Calculated properties

compound & space group & functional & remark & result & measured \\
\hline
Ag3(PO4)2 & P1 & DFT-r2SCAN & - & hydrostatic pressure coefficient of the energy gap 15.2 meV/GPa; calculated band-gap deformation potential dE_g/d ln V -0.72 eV; calculated rate of change of the minimum vertical gap with the natural logarithm of volume -0.69 eV; fractional change in magnetic moment per fractional change in volume -0.28; bulk modulus (K) 47.6 GPa & - \\
monoclinic Cs5FeO4 & No. 14 & r2SCAN+U+rVV10 & - & hydrostatic pressure coefficient of the energy gap 176 meV/GPa; calculated band-gap deformation potential dE_g/d ln V -4.65 eV; calculated rate of change of the minimum vertical gap with the natural logarithm of volume -4.68 eV; fractional change in magnetic moment per fractional change in volume 0.01; bulk modulus (K) 26.4 GPa & - \\
monoclinic MnSb4S7 & No. 12 & r2SCAN+rVV10 & - & hydrostatic pressure coefficient of the energy gap -24.0 meV/GPa; calculated band-gap deformation potential dE_g/d ln V 0.71 eV; calculated rate of change of the minimum vertical gap with the natural logarithm of volume 1.71 eV; fractional change in magnetic moment per fractional change in volume 0.03; bulk modulus (K) 29.6 GPa & - \\
tetragonal germanium(II) sulfide & No. 83 & r2SCAN+rVV10 & - & hydrostatic pressure coefficient of the energy gap -289 meV/GPa; calculated band-gap deformation potential dE_g/d ln V 3.94 eV; calculated rate of change of the minimum vertical gap with the natural logarithm of volume 1.83 eV; bulk modulus (K) 13.6 GPa & GeS (alpha-SnS type, Pnma): bulk modulus = 40.7 GPa \\
hexagonal Zn2Ti3O8 & No. 186 & DFT-r2SCAN & - & hydrostatic pressure coefficient of the energy gap 0.7 meV/GPa; calculated band-gap deformation potential dE_g/d ln V -0.12 eV; calculated rate of change of the minimum vertical gap with the natural logarithm of volume -0.38 eV; bulk modulus (K) 156 GPa & - \\
monoclinic CoGeS & No. 14 & DFT-r2SCAN & - & hydrostatic pressure coefficient of the energy gap 7.9 meV/GPa; calculated band-gap deformation potential dE_g/d ln V -1.09 eV; bulk modulus (K) 138 GPa & - \\
YAlTiO5 & Pbam & DFT-r2SCAN & - & hydrostatic pressure coefficient of the energy gap 7.1 meV/GPa; calculated band-gap deformation potential dE_g/d ln V -1.32 eV; calculated rate of change of the minimum vertical gap with the natural logarithm of volume -0.42 eV; bulk modulus (K) 185 GPa & - \\
trigonal BaZnSnF6 & No. 143 & DFT-r2SCAN & - & hydrostatic pressure coefficient of the energy gap -9.7 meV/GPa; calculated band-gap deformation potential dE_g/d ln V 0.46 eV; calculated rate of change of the minimum vertical gap with the natural logarithm of volume -0.37 eV; bulk modulus (K) 47.5 GPa & - \\
orthorhombic gadolinium molybdate & No. 32 & DFT-r2SCAN & - & hydrostatic pressure coefficient of the energy gap 9.1 meV/GPa; calculated band-gap deformation potential dE_g/d ln V -0.38 eV; calculated rate of change of the minimum vertical gap with the natural logarithm of volume -0.51 eV; fractional change in magnetic moment per fractional change in volume 0.01; bulk modulus (K) 41.6 GPa & - \\
BiInS3 & Ama2 & r2SCAN+rVV10 & - & hydrostatic pressure coefficient of the energy gap -110 meV/GPa; calculated band-gap deformation potential dE_g/d ln V 3.11 eV; bulk modulus (K) 28.4 GPa & - \\
rhombohedral MgSb2Te4 & No. 166 & r2SCAN+rVV10 & - & hydrostatic pressure coefficient of the energy gap -132 meV/GPa; calculated band-gap deformation potential dE_g/d ln V 4.09 eV; calculated rate of change of the minimum vertical gap with the natural logarithm of volume 4.09 eV; bulk modulus (K) 31.0 GPa & - \\
TiSnO4 & I41md & DFT-r2SCAN & - & hydrostatic pressure coefficient of the energy gap 9.5 meV/GPa; calculated band-gap deformation potential dE_g/d ln V -2.04 eV; calculated rate of change of the minimum vertical gap with the natural logarithm of volume -2.04 eV; bulk modulus (K) 215 GPa & - \\
monoclinic Na2ZnB6O11 & No. 15 & DFT-r2SCAN & - & hydrostatic pressure coefficient of the energy gap 37.3 meV/GPa; calculated band-gap deformation potential dE_g/d ln V -2.20 eV; calculated rate of change of the minimum vertical gap with the natural logarithm of volume -2.89 eV; bulk modulus (K) 58.9 GPa & - \\
trigonal barium magnesium tantalum oxide & No. 164 & DFT-r2SCAN & - & hydrostatic pressure coefficient of the energy gap 6.3 meV/GPa; calculated band-gap deformation potential dE_g/d ln V -0.92 eV; calculated rate of change of the minimum vertical gap with the natural logarithm of volume 0.08 eV; bulk modulus (K) 146 GPa & - \\
tetragonal YAsOSe2 & No. 129 & r2SCAN+rVV10 & - & hydrostatic pressure coefficient of the energy gap -17.7 meV/GPa; calculated band-gap deformation potential dE_g/d ln V 1.07 eV; calculated rate of change of the minimum vertical gap with the natural logarithm of volume 0.95 eV; bulk modulus (K) 60.5 GPa & - \\
monoclinic RbBa(NH2)3 & No. 15 & DFT-r2SCAN & - & hydrostatic pressure coefficient of the energy gap 131 meV/GPa; calculated band-gap deformation potential dE_g/d ln V -2.11 eV; calculated rate of change of the minimum vertical gap with the natural logarithm of volume -2.30 eV; bulk modulus (K) 16.2 GPa & - \\
orthorhombic ordered Sn0.75Ge0.25O2 & No. 71 & DFT-r2SCAN & - & hydrostatic pressure coefficient of the energy gap 50.5 meV/GPa; calculated band-gap deformation potential dE_g/d ln V -10.5 eV; calculated rate of change of the minimum vertical gap with the natural logarithm of volume -10.5 eV; bulk modulus (K) 208 GPa & - \\
orthorhombic Sm2ZrS5 & No. 62 & DFT-r2SCAN & 4f levels left out & hydrostatic pressure coefficient of the energy gap -15.0 meV/GPa; calculated band-gap deformation potential dE_g/d ln V 1.29 eV; calculated rate of change of the minimum vertical gap with the natural logarithm of volume 1.29 eV; bulk modulus (K) 86.4 GPa & - \\
CaAgAs & Pnma & DFT-r2SCAN & - & hydrostatic pressure coefficient of the energy gap 39.3 meV/GPa; calculated band-gap deformation potential dE_g/d ln V -2.58 eV; calculated rate of change of the minimum vertical gap with the natural logarithm of volume -2.58 eV; bulk modulus (K) 65.7 GPa & - \\
triclinic C18H18Bi2Br6S4 & No. 2 & r2SCAN+rVV10 & - & hydrostatic pressure coefficient of the energy gap 23.7 meV/GPa; calculated band-gap deformation potential dE_g/d ln V -0.25 eV; bulk modulus (K) 10.7 GPa & - \\
monoclinic silver tetrafluoroaurate & No. 15 & r2SCAN+rVV10 & - & hydrostatic pressure coefficient of the energy gap -47.6 meV/GPa; calculated band-gap deformation potential dE_g/d ln V 1.85 eV; calculated rate of change of the minimum vertical gap with the natural logarithm of volume 1.77 eV; bulk modulus (K) 38.9 GPa & - \\
SrV3O9 & C2221 & DFT-r2SCAN & - & hydrostatic pressure coefficient of the energy gap -1.5 meV/GPa; calculated band-gap deformation potential dE_g/d ln V 0.04 eV; calculated rate of change of the minimum vertical gap with the natural logarithm of volume 0.01 eV; fractional change in magnetic moment per fractional change in volume 0.21; bulk modulus (K) 27.0 GPa & - \\
cubic Ca3BiP & No. 221 & r2SCAN+rVV10 & - & hydrostatic pressure coefficient of the energy gap 65.5 meV/GPa; calculated band-gap deformation potential dE_g/d ln V -2.69 eV; calculated rate of change of the minimum vertical gap with the natural logarithm of volume -2.69 eV; bulk modulus (K) 41.0 GPa & - \\
monoclinic TlBiP2S6 & No. 4 & DFT-r2SCAN & - & hydrostatic pressure coefficient of the energy gap -152 meV/GPa; calculated band-gap deformation potential dE_g/d ln V 2.64 eV; calculated rate of change of the minimum vertical gap with the natural logarithm of volume 3.13 eV; bulk modulus (K) 17.3 GPa & - \\